## AgAsBaO4 [Cmcm]
PBEsol results
remark: without LO-TO splitting
highest zone-center phonon frequency: 788 cm-1

## ZrTe2 (zirconium ditelluride) [R-3m], +1% biaxial strain in (0001), no Poisson relaxation
BEEF-vdW results
remark: without LO-TO splitting
highest zone-center phonon frequency: 199 cm-1

## MnPd2Pb [Fm-3m], -1.2% biaxial strain in the (001) plane
PET-OMat-S (machine-learned potential) results
remark: without LO-TO splitting
highest zone-center phonon frequency: 148 cm-1

## TiHf2S2Se4 [C2]
r2SCAN+rVV10 results
remark: without LO-TO splitting
highest zone-center phonon frequency: 311 cm-1